Calculated properties

compound, symmetry, theory, result, experiment
triclinic GdBi11O30S6, "P1, #1", r2SCAN, ρ 7.63 g/cc; formation energy ΔEcp relative to the most competing phases 85 meV atom⁻¹; E_coh 4.21 eV per atom, -
Cu2ZnSiTe2Se2, C2, r2SCAN, ρ 5.54 g/cc; formation energy ΔEcp relative to the most competing phases 37 meV atom⁻¹; E_coh 3.28 eV per atom, -
Fe3Rh2Ga, P-3m1, r2SCAN, ρ 9.48 g/cc; formation energy ΔEcp relative to the most competing phases 24 meV atom⁻¹; E_coh 4.96 eV per atom; electronic density of states at the Fermi level N(EF) 0.32 per eV per atom, -
orthorhombic lead pyrotantalate, "Ima2, #46", r2SCAN+rVV10, ρ 9.52 g/cc; formation energy ΔEcp relative to the most competing phases 25 meV atom⁻¹; E_coh 6.43 eV per atom, -
monoclinic SnInZnN3, "Cc, #9", r2SCAN+rVV10, ρ 6.72 g/cc; formation energy ΔEcp relative to the most competing phases 13 meV atom⁻¹; E_coh 3.84 eV per atom, -
monoclinic Ga4Na3KTe8, "C2, #5", r2SCAN+rVV10, ρ 4.51 g/cc; E_coh 2.99 eV per atom, -
orthorhombic Rh4U3P4, "Immm, #71", r2SCAN, ρ 11.57 g/cc; formation energy ΔEcp relative to the most competing phases 19 meV atom⁻¹; E_coh 5.78 eV per atom; electronic density of states at the Fermi level N(EF) 0.58 per eV per atom, -
orthorhombic Ni3O4, "Cmmm, #65", r2SCAN+U, ρ 5.75 g/cc; formation energy ΔEcp relative to the most competing phases 10 meV atom⁻¹, -
monoclinic arsenic dioxide, "P2_1, #4", r2SCAN+rVV10, ρ 3.87 g/cc; formation energy ΔEcp relative to the most competing phases 50 meV atom⁻¹; E_coh 4.15 eV per atom, -
cubic Cu8Ni8Ca6Si7H, "Fm-3m, #225", r2SCAN, ρ 5.69 g/cc; E_coh 4.27 eV per atom; electronic density of states at the Fermi level N(EF) 0.371 per eV per atom, -
rhombohedral VCu3Te3Se, "R3m, #160", r2SCAN+rVV10, ρ 6.07 g/cc; formation energy ΔEcp relative to the most competing phases 2 meV atom⁻¹; E_coh 3.79 eV per atom, -
chalcopyrite cadmium tin phosphide, -, r2SCAN, ρ 4.77 g/cc; formation energy ΔEcp relative to the most competing phases -26 meV atom⁻¹; E_coh 2.95 eV per atom, "density = 4.853 g/cm³ (chalcopyrite, X-ray)"